{"compound": "the aqueous cleavage of the Hf-O bond of Hf(OH)3-OHf(OH)3 (a cluster model of HfO2) by OH⁻", "system": "4 further explicit waters, etchant at 1 mol/L, hydrolysis", "method": "PBE0-D3(BJ)/SMD//B3LYP-D4", "remark": "this method missed its lab check; includes the metal's uptake of water; the metal may hold too few waters; forms with a further bridge, which can be much lower, were left out", "reactant-complex free energy at 25 °C, referenced to the free reactants [kJ/mol]": -122.1, "relative Gibbs free energy of the Hf–O cleavage TS at 25 °C (separated reactants = 0) [kJ/mol]": -64.3, "free energy of the product complex with respect to the isolated reactants at 25 °C [kJ/mol]": -103.3}
{"compound": "the aqueous cleavage of the Ge-N bond of GeF3-NH2 (a cluster model of the oxidised surface of a nitride of Ge) by HCl", "system": "3 further explicit waters, etchant at 1 mol/L, its parts already together, associative path", "method": "r2SCAN-D4/SMD//B3LYP-D4", "remark": "this method missed its lab check", "reactant-complex free energy at 25 °C, referenced to the free reactants [kJ/mol]": 25.1, "Gibbs free energy of the first intermediate (adduct) relative to the separated reactants at 25 °C [kJ/mol]": -25.2, "relative Gibbs energy of the adduct INT2 (25 °C, separated reactants as zero) [kJ/mol]": -44.7, "G_rel of the 3rd TS (Ge-O bond-forming step, T = 25 °C, zero at separated reactants) [kJ/mol]": -40.3, "Gibbs free energy of the third intermediate (adduct) relative to the separated reactants at 25 °C [kJ/mol]": -93.5, "relative Gibbs energy of transition state 4 with respect to the separated reactants, Ge-N bond breaking and 3 H transfers, at 25 °C [kJ/mol]": -11.9}
{"compound": "cleavage of the Si-Si linkage in the Si cluster model SiH3-SiH3 by H2O in aqueous solution", "system": "6 further explicit waters, in pure water, associative path", "method": "DLPNO-CCSD(T)/CBS//B3LYP-D4 plus ωB97M-V/SMD solvation", "remark": "this method missed its lab check", "reactant-complex free energy at 25 °C, referenced to the free reactants [kJ/mol]": 26.5, "ΔG‡(TS1) relative to separated reactants (Si–O formation + 2 H transfers, 25 °C) [kJ/mol]": 129.3, "Gibbs free energy of the first intermediate (adduct) relative to the separated reactants at 25 °C [kJ/mol]": 121.6, "ΔG(separated reactants → TS2) for Si–Si bond cleavage at 25 °C [kJ/mol]": 136.1, "free energy of intermediate 2, with the bond cleaved and a new group on the centre, relative to the isolated reactants at 25 °C [kJ/mol]": 117.1, "relative Gibbs energy of the third transition state (hydrogen transfer, 25 °C, separated reactants = 0) [kJ/mol]": 117.7}
{"compound": "NH3-facilitated splitting of the Si–N linkage of Si(NHSiH3)(NH2)2-NHSiH3 (a molecular model of silicon nitride) by water in aqueous media", "system": "3 further explicit waters, etchant at 1 mol/L, associative path", "method": "PBE0-D3(BJ)/SMD//B3LYP-D4", "remark": "this method missed its lab check", "reactant-complex free energy at 25 °C, referenced to the free reactants [kJ/mol]": 16.8, "relative Gibbs energy of TS1 (Si-O bond forming and H transfer, 25 °C, separated reactants taken as zero) [kJ/mol]": 59.6, "Gibbs free energy of the first intermediate (adduct) relative to the separated reactants at 25 °C [kJ/mol]": 58.5, "relative Gibbs energy of the adduct INT2 (25 °C, separated reactants as zero) [kJ/mol]": 2.3, "free energy at 25 °C of the third activated complex (2 hydrogen transfers) with the separated reactants taken as zero [kJ/mol]": 43.3, "Gibbs free energy of the third intermediate (adduct) relative to the separated reactants at 25 °C [kJ/mol]": 29.7}
{"compound": "cleavage of the Hf–O bond of the hafnium silicate cluster model Hf(OSiH3)2(OH)-OSiH3 by HF2⁻ in water", "system": "3 further explicit waters, etchant at 1 mol/L, a path on which the metal first binds the new group", "method": "ωB97M-V/C-PCM//B3LYP-D4", "remark": "this method missed its lab check; includes the metal's uptake of water; the metal may hold too few waters; forms with a further bridge, which can be much lower, were left out", "reactant-complex free energy at 25 °C, referenced to the free reactants [kJ/mol]": -63.5, "ΔG‡(TS1) vs. separated reactants (Hf–F formation, 25 °C) [kJ/mol]": -33.1, "G(first intermediate) − G(separated reactants) at 25 °C (intermediate with the bond intact and a new non-water group on the metal) [kJ/mol]": -103.0, "Gibbs energy at 25 °C of the second transition state, where the hafnium–fluorine bond forms, referenced to infinitely separated reactants [kJ/mol]": -74.5, "ΔG(IM2) relative to isolated reactants (bond unbroken, new metal-bound group other than H₂O, T = 25 °C) [kJ/mol]": -139.4, "relative Gibbs energy of the third transition state (hydrogen transfer, 25 °C, separated reactants = 0) [kJ/mol]": -111.7}
{"compound": "the aqueous cleavage of the Si-Si bond of SiH2F-SiH3 (a cluster model of silicon) by acid hydrolysis with H3O⁺", "system": "3 further explicit waters, etchant at 1 mol/L, associative path", "method": "r2SCAN-D4/SMD//B3LYP-D4", "remark": "this method missed its lab check; probably too high, as the hydronium must stay beside the bond", "reactant-complex free energy at 25 °C, referenced to the free reactants [kJ/mol]": 35.3, "ΔG of the adduct intermediate with respect to the separate reactants at 25 °C [kJ/mol]": 50.8, "relative Gibbs energy of TS2 at 25 °C (Si-Si bond cleavage and 2 H transfers, separated reactants = 0) [kJ/mol]": 144.2, "free energy of the product complex with respect to the isolated reactants at 25 °C [kJ/mol]": -60.0}
{"compound": "NH3-mediated oxidation of the Ge-H linkage of cluster GeH2(GeH3)-H (Ge model) by H2O2 in H2O", "system": "3 further explicit waters, etchant at 1 mol/L, its parts already together, one-step oxidation", "method": "PBE0-D3(BJ)/SMD//B3LYP-D4", "remark": "this method missed its lab check", "reactant-complex free energy at 25 °C, referenced to the free reactants [kJ/mol]": 25.7, "relative Gibbs energy of the TS referenced to separated reactants (Ge-O forms, H-O forms, Ge-H breaks, O-O breaks, H transfers, 25 °C) [kJ/mol]": 131.4, "free energy of the product complex with respect to the isolated reactants at 25 °C [kJ/mol]": -328.8}
{"compound": "the aqueous oxidation of the Si-Si bond of SiH(OH)-SiH2 in the ring SiH(OH)(SiH2)5 (a cluster model of amorphous silicon) by peracetic acid", "system": "3 further explicit waters, etchant at 1 mol/L, multistep oxidation", "method": "ωB97M-V/C-PCM//B3LYP-D4", "remark": "this method missed its lab check", "reactant-complex free energy at 25 °C, referenced to the free reactants [kJ/mol]": 26.8, "ΔG of the adduct intermediate with respect to the separate reactants at 25 °C [kJ/mol]": 79.1, "free energy of the second transition state (formation of the Si-O bond with cleavage of the Si-Si and O-O bonds) with respect to the isolated reactants at 25 °C [kJ/mol]": 92.6, "free energy of the product complex with respect to the isolated reactants at 25 °C [kJ/mol]": -503.0}
{"compound": "breaking of the Hf-O bond in a cluster model of HfO2, HfF3-OHf(OH)3, by aqueous H2O2 along a pathway that preserves the latter's O-O bond", "system": "3 further explicit waters, etchant at 1 mol/L, a path on which the metal first binds the new group", "method": "ωB97M-V/C-PCM//B3LYP-D4", "remark": "this method missed its lab check; includes the metal's uptake of water; the metal may hold too few waters; forms with a further bridge, which can be much lower, were left out", "reactant-complex free energy at 25 °C, referenced to the free reactants [kJ/mol]": -147.0, "ΔG‡(TS1) vs. separated reactants (Hf–O formation, 25 °C) [kJ/mol]": -112.2, "G(first intermediate) − G(separated reactants) at 25 °C (intermediate with the bond intact and a new non-water group on the metal) [kJ/mol]": -173.7, "ΔG of TS2 vs. separated reactants (H transfer, 25 °C) [kJ/mol]": -171.2, "ΔG(IM2) relative to isolated reactants (bond unbroken, new metal-bound group other than H₂O, T = 25 °C) [kJ/mol]": -193.1, "Gibbs energy ΔG at 25 °C of the third intermediate referenced to the separated reactants (uncleaved bond, new ligand other than water at the metal centre) [kJ/mol]": -175.1}
{"compound": "aqueous-phase oxidative attack of H2O2 on the Ge–Ge bond of a GeH2(GeH3)-GeH3 cluster representing germanium", "system": "6 further explicit waters, etchant at 1 mol/L, one-step oxidation", "method": "ωB97M-V/SMD//B3LYP-D4", "remark": "this method missed its lab check", "reactant-complex free energy at 25 °C, referenced to the free reactants [kJ/mol]": 23.0, "free-energy barrier relative to infinitely separated reactants, 2 Ge-O bonds form, Ge-Ge breaks, O-O breaks, 25 °C [kJ/mol]": 177.7, "free energy of the product complex with respect to the isolated reactants at 25 °C [kJ/mol]": -325.4}
{"compound": "Si-H bond of Si(SiH3)F2-H, a model cluster for silicon, oxidized by aqueous H2O2 in the presence of HCl", "system": "3 further explicit waters, etchant at 1 mol/L, its parts already together, multistep oxidation", "method": "ωB97M-V/SMD//B3LYP-D4", "remark": "this method missed its lab check", "reactant-complex free energy at 25 °C, referenced to the free reactants [kJ/mol]": 18.6, "ΔG of the adduct intermediate with respect to the separate reactants at 25 °C [kJ/mol]": 54.2, "Gibbs energy of the second transition state relative to the separated reactants (Si-O forms, H-O forms, Si-H breaks, O-O breaks and H transfer, 25 °C) [kJ/mol]": 102.5, "free energy of the product complex with respect to the isolated reactants at 25 °C [kJ/mol]": -450.8}
{"compound": "neutral aqueous hydrolysis of Si(OH)3-F at the Si–F bond", "system": "no further explicit waters, etchant at 1 mol/L, associative path", "method": "r2SCAN-D4/SMD//B3LYP-D4", "remark": "this method missed its lab check", "reactant-complex free energy at 25 °C, referenced to the free reactants [kJ/mol]": 2.0, "ΔG of the adduct intermediate with respect to the separate reactants at 25 °C [kJ/mol]": 36.8, "G_rel of transition state 2 (H transfer and Si–F bond rupture, 25 °C, zero at the isolated reactants) [kJ/mol]": 126.0, "free energy of the product complex with respect to the isolated reactants at 25 °C [kJ/mol]": 38.4}
{"compound": "oxidation by aqueous H2SO5 of the Si–Si bond in silicon modeled as a SiH(OH)2–SiH3 cluster", "system": "3 further explicit waters, etchant at 1 mol/L, its parts already together, one-step oxidation", "method": "PBE0-D3(BJ)/SMD//B3LYP-D4", "remark": "this method missed its lab check", "reactant-complex free energy at 25 °C, referenced to the free reactants [kJ/mol]": 10.7, "free-energy barrier relative to infinitely separated reactants, 2 Si-O bonds form, Si-Si breaks, O-O breaks, 3 H transfers, 25 °C [kJ/mol]": 74.5, "free energy of the product complex with respect to the isolated reactants at 25 °C [kJ/mol]": -523.7}
{"compound": "the aqueous cleavage of the Si-C bond of Si(OH)-CH2 at a corner of the cage Si4(CH2)6, whose other corners bear H (a cluster model of SiC) by OH⁻", "system": "3 further explicit waters, etchant at 1 mol/L, associative path", "method": "ωB97M-V/SMD//B3LYP-D4", "remark": "this method missed its lab check", "reactant-complex free energy at 25 °C, referenced to the free reactants [kJ/mol]": 1.6, "ΔG‡(TS1) vs. separated reactants (Si–O formation, 25 °C) [kJ/mol]": 88.7, "ΔG of the adduct intermediate with respect to the separate reactants at 25 °C [kJ/mol]": 79.8, "Gibbs free energy change ΔG on going from the separated reactants to the second TS (Si–C scission and hydrogen transfer) at 25 °C [kJ/mol]": 125.5, "free energy of the product complex with respect to the isolated reactants at 25 °C [kJ/mol]": -70.4}
{"compound": "aqueous cleavage of the Si-O bond of Si(OH)3-OAs(OH)2 (a cluster model of arsenic-doped oxide) by HF2⁻ with NH4⁺", "system": "3 further explicit waters, etchant at 1 mol/L, its parts already together, associative path", "method": "PBE0-D3(BJ)/SMD//B3LYP-D4", "remark": "this method missed its lab check", "reactant-complex free energy at 25 °C, referenced to the free reactants [kJ/mol]": 7.3, "ΔG‡(TS1) vs. separated reactants (Si–F formation, 25 °C) [kJ/mol]": 42.3, "Gibbs free energy of the first intermediate (adduct) relative to the separated reactants at 25 °C [kJ/mol]": 23.9, "ΔG of TS2 vs. separated reactants (H transfer, 25 °C) [kJ/mol]": 36.7, "relative Gibbs energy of the adduct INT2 (25 °C, separated reactants as zero) [kJ/mol]": 38.3, "free energy of the product complex with respect to the isolated reactants at 25 °C [kJ/mol]": -7.3}
{"compound": "Si-Si bond cleavage in the anion Si(OH)3-SiH2BH3⁻ by HF2⁻ in aqueous solution (B-doped Si cluster model)", "system": "3 further explicit waters, etchant at 1 mol/L, associative path", "method": "ωB97M-V/SMD//B3LYP-D4", "remark": "this method missed its lab check; continuum solvation is poor at so high a charge", "reactant-complex free energy at 25 °C, referenced to the free reactants [kJ/mol]": 14.7, "ΔG‡(TS1) vs. separated reactants (Si–F formation, 25 °C) [kJ/mol]": 59.5, "ΔG of the adduct intermediate with respect to the separate reactants at 25 °C [kJ/mol]": 49.4, "ΔG‡ measured from the separated reactants at 25 °C (TS2: Si–Si scission and H transfer) [kJ/mol]": 124.8, "free energy of the product complex with respect to the isolated reactants at 25 °C [kJ/mol]": -113.3}
{"compound": "the aqueous cleavage of the Cd-S bond of Cd(OH)(H2O)2-SH (a cluster model of CdS) by acid hydrolysis with H3O⁺", "system": "3 further explicit waters, etchant at 1 mol/L, hydrolysis", "method": "PBE0-D3(BJ)/SMD//B3LYP-D4", "remark": "this method missed its lab check; includes the metal's uptake of water; the metal may hold too few waters", "reactant-complex free energy at 25 °C, referenced to the free reactants [kJ/mol]": -42.1, "Gibbs energy of the transition state relative to the separated reactants (2 Cd-O bonds form and Cd-S breaks, 25 °C) [kJ/mol]": 14.8, "free energy of the product complex with respect to the isolated reactants at 25 °C [kJ/mol]": -1.2}
{"compound": "cleavage of the Si–N bond of the silicon nitride cluster model SiF3-N(SiH3)2 by HF in aqueous solution", "system": "2 further explicit waters, etchant at 1 mol/L, associative path", "method": "DLPNO-CCSD(T)/CBS//B3LYP-D4 plus ωB97M-V/SMD solvation", "remark": "this method missed its lab check", "reactant-complex free energy at 25 °C, referenced to the free reactants [kJ/mol]": 33.3, "relative Gibbs energy of TS1 (Si-F bond forming and H transfer, 25 °C, separated reactants taken as zero) [kJ/mol]": 45.3, "Gibbs free energy of the first intermediate (adduct) relative to the separated reactants at 25 °C [kJ/mol]": 22.9, "ΔG‡ of TS2 (2 H transfers) measured from the separated reactants at 25 °C [kJ/mol]": 40.5, "relative Gibbs energy of the adduct INT2 (25 °C, separated reactants as zero) [kJ/mol]": 6.3, "G_rel of the 3rd TS (Si-O bond-forming step, T = 25 °C, zero at separated reactants) [kJ/mol]": 19.2}
{"compound": "the aqueous cleavage of the Ge-Si bond of Ge(OH)-Si at a corner of a ten-atom cage cut from silicon and capped with H, as on a (111) face, with Si elsewhere (a cluster model of SiGe) by HF", "system": "3 further explicit waters, etchant at 1 mol/L, direct path with no adduct", "method": "ωB97M-V/SMD//B3LYP-D4", "remark": "this method missed its lab check", "reactant-complex free energy at 25 °C, referenced to the free reactants [kJ/mol]": 17.9, "relative Gibbs energy of the TS at 25 °C (Ge-F formation, Ge-Si cleavage and 4 H transfers, separated reactants = 0) [kJ/mol]": 152.4, "free energy of the product complex with respect to the isolated reactants at 25 °C [kJ/mol]": 8.4}
{"compound": "Si–H bond scission by F⁻(aq) in the silicon model cluster Si(SiH3)3–H", "system": "2 further explicit waters, etchant at 1 mol/L, associative path", "method": "r2SCAN-D4/SMD//B3LYP-D4", "remark": "this method missed its lab check", "reactant-complex free energy at 25 °C, referenced to the free reactants [kJ/mol]": 27.9, "ΔG‡(TS1) vs. separated reactants (Si–F formation, 25 °C) [kJ/mol]": 52.5, "ΔG of the adduct intermediate with respect to the separate reactants at 25 °C [kJ/mol]": 42.5, "Gibbs free energy of TS2 (Si–H bond cleavage with H transfer) relative to the separated reactants at 25 °C [kJ/mol]": 92.0, "free energy of the product complex with respect to the isolated reactants at 25 °C [kJ/mol]": -2.9}
{"compound": "the aqueous cleavage of the Si-N bond of SiF3-NHSiH3 (a cluster model of silicon nitride) by water", "system": "6 further explicit waters, in pure water, associative path", "method": "r2SCAN-D4/SMD//B3LYP-D4", "remark": "this method missed its lab check", "reactant-complex free energy at 25 °C, referenced to the free reactants [kJ/mol]": 21.4, "Gibbs free energy of the first intermediate (adduct) relative to the separated reactants at 25 °C [kJ/mol]": -7.1, "ΔG of TS2 vs. separated reactants (H transfer, 25 °C) [kJ/mol]": -7.1, "relative Gibbs energy of the adduct INT2 (25 °C, separated reactants as zero) [kJ/mol]": -24.5, "free energy of the product complex with respect to the isolated reactants at 25 °C [kJ/mol]": -50.9}
{"compound": "oxidation of the Si–Si bond in the silicon cluster model SiH(SiH3)2-SiH3 by HO2⁻ in aqueous solution", "system": "1 further explicit water, etchant at 1 mol/L, multistep oxidation", "method": "DLPNO-CCSD(T)/CBS//B3LYP-D4 plus ωB97M-V/SMD solvation", "remark": "this method missed its lab check; with so few waters the separated reactants lie too high, so the etchant seems too reactive", "reactant-complex free energy at 25 °C, referenced to the free reactants [kJ/mol]": 33.3, "Gibbs free energy of the intermediate (bond intact) relative to the separated reactants at 25 °C [kJ/mol]": 8.1, "free energy of the second transition state (formation of the Si-O bond with cleavage of the Si-Si and O-O bonds) with respect to the isolated reactants at 25 °C [kJ/mol]": 24.0, "free energy of the product complex with respect to the isolated reactants at 25 °C [kJ/mol]": -494.0}
{"compound": "Si-Si bond cleavage in the anion SiF3-SiH2BH3⁻ by OH⁻ in aqueous solution (B-doped Si cluster model)", "system": "3 further explicit waters, etchant at 1 mol/L, associative path", "method": "PBE0-D3(BJ)/SMD//B3LYP-D4", "remark": "this method missed its lab check; continuum solvation is poor at so high a charge", "reactant-complex free energy at 25 °C, referenced to the free reactants [kJ/mol]": 36.3, "ΔG of the adduct intermediate with respect to the separate reactants at 25 °C [kJ/mol]": -23.7, "ΔG‡ measured from the separated reactants at 25 °C (TS2: Si–Si scission and H transfer) [kJ/mol]": 94.5, "free energy of the product complex with respect to the isolated reactants at 25 °C [kJ/mol]": -129.3}
{"compound": "F⁻-mediated splitting of Si(OH)F2-GeH3 (SiGe model cluster) at its Si–Ge bond under aqueous conditions", "system": "3 further explicit waters, etchant at 1 mol/L, associative path", "method": "ωB97M-V/SMD//B3LYP-D4", "remark": "this method missed its lab check", "reactant-complex free energy at 25 °C, referenced to the free reactants [kJ/mol]": 16.7, "Gibbs free energy of the first intermediate (adduct) relative to the separated reactants at 25 °C [kJ/mol]": -11.4, "ΔG of TS2 vs. separated reactants (Si–Ge cleavage, 25 °C) [kJ/mol]": 39.1, "free energy of intermediate 2, with the bond cleaved and a new group on the centre, relative to the isolated reactants at 25 °C [kJ/mol]": 22.7, "relative free energy ΔG of the bond-cleaved intermediate Int3 bearing a new group on the centre at 25 °C (separated reactants taken as zero) [kJ/mol]": 36.9, "free energy of the product complex with respect to the isolated reactants at 25 °C [kJ/mol]": -108.5}
{"compound": "oxidative attack of aqueous H2SO5 on the Si–C bond of the Si(OSiH3)2(OH)-CH3 cluster used to model a low-κ organosilicate", "system": "3 further explicit waters, etchant at 1 mol/L, its parts already together, multistep oxidation", "method": "ωB97M-V/SMD//B3LYP-D4", "remark": "this method missed its lab check", "reactant-complex free energy at 25 °C, referenced to the free reactants [kJ/mol]": 20.4, "relative Gibbs energy of TS1 (Si-O bond forming and H transfer, 25 °C, separated reactants taken as zero) [kJ/mol]": 81.7, "ΔG of the adduct intermediate with respect to the separate reactants at 25 °C [kJ/mol]": 74.3, "free energy of the product complex with respect to the isolated reactants at 25 °C [kJ/mol]": -316.9}
{"compound": "the aqueous cleavage of the Sn-O bond of Sn(OH)-OSnOH (a cluster model of SnO) by H2O2 (keeping its O-O bond)", "system": "3 further explicit waters, etchant at 1 mol/L, a path on which the metal first binds the new group", "method": "r2SCAN-D4/SMD//B3LYP-D4", "remark": "this method missed its lab check; includes the metal's uptake of water; the metal may hold too few waters; forms with a further bridge, which can be much lower, were left out", "reactant-complex free energy at 25 °C, referenced to the free reactants [kJ/mol]": -94.3, "Gibbs energy of the first transition state relative to the separated reactants (Sn-O forms, Sn-O breaks and H transfer, 25 °C) [kJ/mol]": -76.5, "G(first intermediate) − G(separated reactants) at 25 °C (intermediate with the bond intact and a new non-water group on the metal) [kJ/mol]": -95.7, "ΔG(IM2) relative to isolated reactants (bond unbroken, new metal-bound group other than H₂O, T = 25 °C) [kJ/mol]": -85.6, "G(TS3, Sn-O breaking + H transfer) − G(separated reactants) at 25 °C [kJ/mol]": -63.6, "free energy of the product complex with respect to the isolated reactants at 25 °C [kJ/mol]": -89.1}
{"compound": "wet chemical oxidation of the Ga-P bond in GaP (cluster model Ga(OH)2(H2O)-PH2) by aqueous H2O2", "system": "6 further explicit waters, etchant at 1 mol/L, multistep oxidation", "method": "ωB97M-V/C-PCM//B3LYP-D4", "remark": "this method missed its lab check; includes the metal's uptake of water; the metal may hold too few waters", "reactant-complex free energy at 25 °C, referenced to the free reactants [kJ/mol]": -15.0, "ΔG‡(TS1) vs. separated reactants (Ga–O formation, 25 °C) [kJ/mol]": 45.3, "G(first intermediate) − G(separated reactants) at 25 °C (intermediate with the bond intact and a new non-water group on the metal) [kJ/mol]": -15.8, "ΔG of TS2 vs. separated reactants (H transfer, 25 °C) [kJ/mol]": 57.7, "ΔG(IM2) relative to isolated reactants (bond unbroken, new metal-bound group other than H₂O, T = 25 °C) [kJ/mol]": -0.9, "free energy of the product complex with respect to the isolated reactants at 25 °C [kJ/mol]": -365.3}
{"compound": "Ge-Ge bond of the germanium cluster model Ge(GeH3)3-GeH3 undergoing oxidation by H2O2 plus HCl in aqueous solution", "system": "3 further explicit waters, etchant at 1 mol/L, its parts already together, one-step oxidation", "method": "r2SCAN-D4/SMD//B3LYP-D4", "remark": "this method missed its lab check", "reactant-complex free energy at 25 °C, referenced to the free reactants [kJ/mol]": 24.3, "free-energy barrier relative to infinitely separated reactants, 2 Ge-O bonds form, Ge-Ge breaks, O-O breaks, 25 °C [kJ/mol]": 93.4, "free energy of the product complex with respect to the isolated reactants at 25 °C [kJ/mol]": -321.5}
{"compound": "Ge(SiH3)3-SiH3 + NH4⁺/F⁻ (aqueous Ge–Si cleavage, SiGe cluster model)", "system": "3 further explicit waters, etchant at 1 mol/L, its parts already together, direct path with no adduct", "method": "ωB97M-V/SMD//B3LYP-D4", "remark": "this method missed its lab check", "reactant-complex free energy at 25 °C, referenced to the free reactants [kJ/mol]": 30.6, "Gibbs energy of the first transition state relative to the separated reactants (Ge-F forms, Ge-O forms and Ge-Si breaks, 25 °C) [kJ/mol]": 190.1, "free energy at 25 °C of the bond-cleaved intermediate with a new group on the centre, relative to the isolated reactants [kJ/mol]": 181.6, "ΔG of TS2 vs. separated reactants (H transfer, 25 °C) [kJ/mol]": 191.3, "free energy of the product complex with respect to the isolated reactants at 25 °C [kJ/mol]": 69.3}
{"compound": "Si-H scission by HF (aq., SiH(GeH3)(OH)-H cluster for SiGe)", "system": "3 further explicit waters, etchant at 1 mol/L, associative path", "method": "LC-ωPBE-D3(BJ)/SMD//B3LYP-D4", "remark": "this method missed its lab check", "reactant-complex free energy at 25 °C, referenced to the free reactants [kJ/mol]": 21.4, "ΔG of the adduct intermediate with respect to the separate reactants at 25 °C [kJ/mol]": 55.4, "Gibbs free energy of TS2 (Si–H bond cleavage with H transfer) relative to the separated reactants at 25 °C [kJ/mol]": 70.3, "free energy of the product complex with respect to the isolated reactants at 25 °C [kJ/mol]": -66.9}
{"compound": "the aqueous cleavage of the Ga-N bond of Ga(NH2)2(NH3)-NHGa(NH2)2(NH3) (a cluster model of GaN) by F⁻", "system": "3 further explicit waters, etchant at 1 mol/L, a path on which the metal first binds the new group", "method": "LC-ωPBE-D3(BJ)/SMD//B3LYP-D4", "remark": "this method missed its lab check; includes the metal's uptake of water; the metal may hold too few waters; forms with a further bridge, which can be much lower, were left out", "reactant-complex free energy at 25 °C, referenced to the free reactants [kJ/mol]": -31.6, "ΔG‡(TS1) vs. separated reactants (Ga–F formation, 25 °C) [kJ/mol]": 19.6, "G(intermediate) − G(separated reactants) at 25 °C (bond intact, new non-aqua ligand on the metal) [kJ/mol]": 4.4, "ΔG of TS2 vs. separated reactants (Ga–N cleavage, 25 °C) [kJ/mol]": 29.4, "free energy of the product complex with respect to the isolated reactants at 25 °C [kJ/mol]": -6.9}
{"compound": "HF2⁻ attack on the Si–N bond of Si(SiH3)2(NH2)–NHSiH3 (SiRN cluster model) in water", "system": "3 further explicit waters, etchant at 1 mol/L, associative path", "method": "r2SCAN-D4/SMD//B3LYP-D4", "remark": "this method missed its lab check", "reactant-complex free energy at 25 °C, referenced to the free reactants [kJ/mol]": 19.9, "Gibbs free energy of the first intermediate (adduct) relative to the separated reactants at 25 °C [kJ/mol]": -27.1, "Gibbs energy at 25 °C of the second transition state, where the silicon–fluorine bond forms, referenced to infinitely separated reactants [kJ/mol]": 27.4, "relative Gibbs energy of the adduct INT2 (25 °C, separated reactants as zero) [kJ/mol]": -7.2, "Gibbs free energy of the third intermediate (adduct) relative to the separated reactants at 25 °C [kJ/mol]": 0.9, "ΔG(TS4) vs. separated reactants (H transfer, 25 °C) [kJ/mol]": 12.1}